Simulation summary

β-cristobalite SiO₂ [I-42d, #122], ε_biax = +1% in the (001) plane
functional: non-SCC DFTB (tight binding)
E(ε) − E(0): 0.344 meV per atom
mean biaxial stress (tension positive): 0.398 GPa

InSbTe₃ [R3m, #160]
functional: PBE+D3(BJ)
V/N: 30.8 Å³ per atom

InGaAlN3 [Imm2]
functional: HSE06@PBE
calculated Eg^dir: 2.329 eV

ordered SrHf₀.₅Zr₀.₅O₃ [C2/m, #12]
functional: PBEsol
a: 9.970 angstrom
b lattice parameter: 5.779 angstrom
cell parameter along the c axis: 5.799 angstrom
density: 6.605 g/cm^3
mean nearest-neighbour (NN) spacing: 2.156 angstrom

GaS, two-dimensional structure, -1.2% in-plane biaxial strain
functional: RPBE
electron affinity: 3.88 eV

normal spinel MgGa₂O₄
functional: B3LYP
calculated Eg^dir: 5.429 eV

KYSn₂O₆ [Amm2, #38], relaxed from the Cm phase
functional: HSE06@PBE
calculated energy gap: 3.19 eV

La₃LuO₆ [Cm, #8]
functional: LDA
a: 13.37 angstrom
b lattice parameter: 3.836 angstrom
cell parameter along the c axis: 6.555 angstrom
density: 7.752 g/cm^3
mean nearest-neighbour (NN) spacing: 2.279 angstrom
lattice angle β of the conventional cell: 118.8 °